{"formula": "orthorhombic Cu2MoNbTi2", "sg": "Pmma", "xc": "r²SCAN", "magnetic moment [μB per atom]": 0.00}
{"formula": "Ni2GaSn2", "sg": "P-3m1", "case": "(0001) surface, no spin", "xc": "r²SCAN", "work function [eV]": 4.64}
{"formula": "orthorhombic Cu2Ni5", "sg": "Immm", "xc": "r²SCAN", "volume [Å³ per atom]": 10.8}
{"formula": "beta-BrNZr", "xc": "HSE06", "theoretical band gap [eV]": 2.36}
{"formula": "orthorhombic GdNi", "sg": "Cmcm", "experiment": "saturation moment per atom = 3.7 μB (bulk magnetization)", "xc": "r²SCAN", "largest atomic moment [μB]": 7.16, "magnetisation [T]": 2.13, "size of the spin polarisation at Fermi level [%]": 12, "lead of parallel spins over the best other order [meV per magnetic atom]": 9}
{"formula": "monoclinic F2O3Pt2", "sg": "C2/c", "xc": "HSE06", "theoretical band gap [eV]": 1.21}
{"formula": "rhombohedral O6PbSrTi2", "sg": "R3", "xc": "r²SCAN", "hole self-trapping energy [eV]": 0.36, "depth of the self-trapped hole's level [eV]": 1.24}
{"formula": "cubic Lu3Rh8Th2Y3(110) slab", "sg": "Pm-3m", "xc": "r2SCAN+rVV10", "surface energy [J/m²]": 1.47}
{"formula": "hexagonal AuCaSi(10-11) slab", "sg": "P-6m2", "xc": "r²SCAN", "surface energy [J/m²]": 0.73}
{"formula": "P in +2.2% strained Si(001) in the presence of Sb (Δμ = −0.44 eV)", "xc": "r²SCAN", "surface energy [J/m²]": 0.731, "clearing potential [eV]": -1.12, "distance to a phase boundary [eV]": 0.65}
{"formula": "orthorhombic CdCsLaS3", "sg": "Cmcm", "xc": "r2SCAN+rVV10", "formation energy [eV per atom]": -1.72}
{"formula": "tetragonal Co4Ge3Zn5", "sg": "P4mm", "xc": "r²SCAN", "density [g/cm³]": 7.90, "cohesive energy [eV/atom]": 3.15, "states at Fermi level [per eV per atom]": 0.363}
{"formula": "davemaoite (CaO3Si)", "sg": "Pm-3m", "experiment": "CaO3Si (wollastonite, P-1): formation enthalpy = -390.6 kcal/mol (298 K)", "xc": "r2SCAN+rVV10", "formation energy [eV per atom]": -3.17}
{"formula": "half-Heusler NiSbV", "xc": "r²SCAN", "density [g/cm³]": 7.61, "energy above competing phases [meV/atom]": 36, "cohesive energy [eV/atom]": 4.18, "states at Fermi level [per eV per atom]": 0.59}
{"formula": "orthorhombic B7Cd2Ni7", "sg": "Cmcm", "case": "compare: mixture", "xc": "LDA", "volume in LDA [Å³ per atom]": 9.06, "formation energy in LDA [eV per atom]": -0.244}
{"formula": "rhombohedral BiI6Te", "sg": "R3", "xc": "rev-vdW-DF2", "formation energy [eV per atom]": -0.17}
{"formula": "Rh3Ag/Ir(111) under −1% strain", "xc": "PBE", "d-band centre [eV]": -1.88, "lowest exchange energy with the second layer [eV]": 0.19, "height of OH above the scaling line [eV]": 0.03, "overpotential of oxygen reduction [V]": 1.38}
{"formula": "orthorhombic Ag2I3Li", "sg": "Imm2", "xc": "HSE06", "theoretical least direct gap [eV]": 3.22}
{"formula": "monoclinic CdI(10-1) slab", "sg": "C2/m", "xc": "r2SCAN+D4", "surface energy [J/m²]": 0.12}
{"formula": "tetragonal S2Sn", "sg": "P42/nmc", "xc": "HSE06+D3", "volume [Å³ per atom]": 24.8}
{"formula": "cubic Cu4LuMg", "sg": "F-43m", "xc": "r²SCAN", "volume [Å³ per atom]": 14.9}
{"formula": "CaLaNi4", "sg": "F-43m", "xc": "r²SCAN", "density [g/cm³]": 7.34, "energy above competing phases [meV/atom]": 4, "cohesive energy [eV/atom]": 4.31, "states at Fermi level [per eV per atom]": 0.95}
{"formula": "rhombohedral CuIP2Y2", "sg": "R3m", "xc": "r2SCAN+rVV10", "formation energy [eV per atom]": -1.34}
{"formula": "tetragonal Li2Nb2Rh3", "sg": "I4/mmm", "xc": "r2SCAN+rVV10", "magnetic moment [μB per atom]": 0.00}